Computed values

Ir₂SiGeP₂ (Pm), 1 + 1 superlattice by GGA-PBEsol => bulk elastic modulus 197 GPa
AgCu2 (Cmcm) by EAM (force field) (remark: doubtful: it relaxed to a cell whose proportions differ from the given one's by over 8%) => bulk elastic modulus 119 GPa
C15 Cr₂Ti by r²SCAN => bulk elastic modulus 213 GPa [experimental value: Cr2Ti (C14, P63/mmc): bulk modulus = 159 GPa]
Zn₂RbCsSb₂ (P-3m1) by PET-OMat-S (machine-learned potential) => bulk elastic modulus 23 GPa
Ca3Zn (P4/mmm) by SevenNet-l3i5 (machine-learned potential) => bulk elastic modulus 21 GPa
MgHfZr (P2/m), 1 + 1 superlattice by PET-MAD-S 1.6 (machine-learned potential) => bulk elastic modulus 64 GPa
CsCl-type MnNi by HISS => bulk elastic modulus 137 GPa
Sn₂Pd₅Ag₅ (Pmmm), 1 + 1 superlattice by SevenNet-l3i5 (machine-learned potential) => bulk elastic modulus 114 GPa
GaPd₂CaSr (P2), 2 + 2 superlattice by PET-OMat-S (machine-learned potential) => bulk elastic modulus 52 GPa
Ca2SiGeO6 (Fm-3m), 1 + 1 superlattice by rigid-ion Morse (force field) => bulk elastic modulus 224 GPa
ZnMgSrBaSi₂ (Pmm2), 1 + 1 superlattice by PET-OMAD-S (machine-learned potential) => bulk elastic modulus 42 GPa
CoFe₃Mo (Cm) by MACE-MPA-0 (machine-learned potential) => bulk elastic modulus 197 GPa
HgCdTe₂ (P3m1), 2 + 2 superlattice by GGA-PBEsol => bulk elastic modulus 41 GPa
Zr6CdIn (F4132), 2 + 2 superlattice by PET-OMAD-S (machine-learned potential) => bulk elastic modulus 97 GPa
Pt₆PdCoSi₄ (Pm) by PET-OMat-S (machine-learned potential) => bulk elastic modulus 174 GPa
CuAg (R-3m) by PET-OMat-S (machine-learned potential) => bulk elastic modulus 106 GPa
RbHSO₃ (P-1) by MACE-MPA-0+D3(BJ) (machine-learned potential) => bulk elastic modulus 22 GPa
BiTeSe (C2/m) by GGA-PBEsol => bulk elastic modulus 29 GPa
CoRu₂Sc₃ (Cmmm) by PET-OMat-S (machine-learned potential) => bulk elastic modulus 126 GPa
SrBaC₄ (Cm), 1 + 1 superlattice by PET-OMat-S+D3(BJ) (machine-learned potential) => bulk elastic modulus 45 GPa
HfRhPdAg (Pmmm) by PET-OMAD-S (machine-learned potential) => bulk elastic modulus 178 GPa
Mg5Cd5Y2 (Pmma), 2 + 2 superlattice by PET-OMat-S (machine-learned potential) => bulk elastic modulus 42 GPa
ZnSiO₃ (R3c) by rigid-ion Morse (force field) => bulk elastic modulus 190 GPa [experimental value: ZnSiO3 (ilmenite): bulk modulus = 216 GPa (K' assumed 4, static compression XRD)]
ZnRu₄V₂Si (P4/mmm), 1 + 1 superlattice by PET-OMat-S (machine-learned potential) => bulk elastic modulus 240 GPa